Calculated properties

PET-MAD, on structures that it relaxed and DFT didn't predicts that a (01-18)-oriented MnNi4Ga3 surface (R-3m) (remark: on (01−18), with the saddle 0.87 eV below the gas) has a MLIP activation barrier E_a for H2 dissociation from the gas phase at MLIP-optimized geometries of 0.00 eV.
PET-MAD, on structures that it relaxed and DFT didn't gives a (10-10)-oriented Ni7B3 surface (P6_3mc) (remark: on (10−10), with the saddle 0.59 eV below the gas) a MLIP activation barrier E_a for H2 dissociation from the gas phase at MLIP-optimized geometries of 0.00 eV.
PET-MAD, on structures that it relaxed and DFT didn't gives a (111)-oriented L12 PdCu3 surface (Pm-3m) (remark: on (111), next to Pd) a MLIP activation barrier E_a for H2 dissociation from the gas phase at MLIP-optimized geometries of 0.00 eV, a dissociation barrier of adsorbed H2 (MLIP, on MLIP-relaxed structures) of 0.20 eV and a transition-state energy for H2 dissociation (MLIP energies and geometries) of 0.00 eV.
PET-MAD, on structures that it relaxed and DFT didn't gives a (301)-oriented Pd4Au5 surface (I4/mmm) (remark: on (301), with the saddle 0.24 eV below the gas) a MLIP activation barrier E_a for H2 dissociation from the gas phase at MLIP-optimized geometries of 0.00 eV.
PET-MAD, on structures that it relaxed and DFT didn't gives a (31-1)-oriented Hf2Ti2N3 surface (C2/m) (remark: on (31−1), with the saddle 0.08 eV below the gas) a MLIP activation barrier E_a for H2 dissociation from the gas phase at MLIP-optimized geometries of 0.00 eV.
PET-MAD, on structures that it relaxed and DFT didn't predicts that a (111)-oriented SrPt2 surface (Fd-3m) (remark: on (111)) has a MLIP activation barrier E_a for H2 dissociation from the gas phase at MLIP-optimized geometries of 0.00 eV.